Simulation summary

ZnBe3Se4 (space group P-43m) (at 12 GPa) was studied in DFT-PBEsol (remark: without LO-TO splitting), where its highest zone-center phonon frequency equals 637 cm-1.

Cu3Rh2IrMg6 (space group C2/m) (at 12 GPa) was studied in DFT-HSE06, where its calculated band gap equals 0.00 eV.

CdBeGe2As4 (space group I-4) (+1% [001] uniaxial strain) was studied in DFT-r2SCAN, where its volume equals 22.5 Å³/atom.

Within DFT-r2SCAN, wurtzite zinc telluride (space group P63mc) (-1.5% [11-20] uniaxial strain) is found to have an energy relative to the unstrained cell of 1.431 meV/atom and a uniaxial stress, positive in tension of -1.050 GPa.

Within PET-OMAD-S (machine-learned potential), Sc4Ni3Mg (space group Im-3m) is found to have a shear modulus (Hill average) of 46.24 GPa, a Young's modulus (Hill average) of 119.0 GPa, a highest zone-centre vibration of the computed cell of 390.7 cm⁻¹, an energy of mixing from MgSc and NiSc in the Pm-3m structure of 92.69 meV/atom, a Poisson's ratio (Hill average) of 0.287 and a longitudinal speed of sound in a polycrystal of 5.700 km/s.

Cs3NbO4 (space group Imm2) was studied in DFT-PBEsol (remark: without LO-TO splitting), where its highest zone-center phonon frequency equals 816 cm-1.

Within DFT-r2SCAN, Zn6S3Se2Te (space group P31m) is found to have a hole mass (harmonic mean over directions) of 0.357 m_e.

Within PBEsol+DMFT, PtNb (space group P4/nmm) is found to have a largest lasting moment of a d shell in the paramagnet of 0.081 μB, a largest instantaneous moment of a d shell of 1.727 μB and a mass enhancement of the quasiparticles of 1.065.